{"formula": "Ge1 Hf3 N1", "sg": "#63", "case": "(130) facet", "xc": "DFT (r2SCAN)", "remark": "on (130), with the saddle 0.26 eV below the gas", "energy barrier for dissociating gaseous H2 on the surface (r²SCAN) [eV]": 0.00}
{"formula": "Ir3 Lu5", "sg": "#193", "case": "(0001) facet, another cut", "xc": "DFT (r2SCAN)", "WF [eV]": 3.1}
{"formula": "Au1 Nb1 Pt1", "sg": "#129", "xc": "DFT (r2SCAN)", "cell volume per atom [Å³ per atom]": 17}
{"formula": "Ba1 Ge2 Ni2", "sg": "#139", "case": "(001) facet, no spin", "xc": "DFT (r2SCAN)", "surface energy σ [J/m^2]": 0.8}
{"formula": "Ba2OI2", "sg": "Ibam", "xc": "hybrid DFT (HSE06)", "calculated E_g^dir [eV]": 4.27}
{"formula": "Be12 Ca2 Hf5", "sg": "#166", "case": "no spin", "xc": "DFT (r2SCAN)", "ρ [g/cm^3]": 6.16, "cohesive energy of the solid [eV/atom]": 4.42, "density of states at the Fermi level [per eV per atom]": 0.494}
{"formula": "Si: the Si(001) surface with 1 C and 2 O added, structure 8a34e6", "xc": "PBEsol", "energy change from the start [eV]": -0.07}
{"formula": "Gd1 H1 Se1", "sg": "#187", "xc": "DFT (PBEsol)", "PBEsol band gap excluding f states (at the Hubbard-I valence) [eV]": 1.3}